Simulation summary

Calculations on La5N4H in No. 12 with r2SCAN+rVV10 yield a net magnetization of 0.0 Bohr magnetons per atom. Calculations on Ga2GeTe in P-4m2 with r2SCAN+rVV10 yield a net magnetization of 0.0 Bohr magnetons per atom.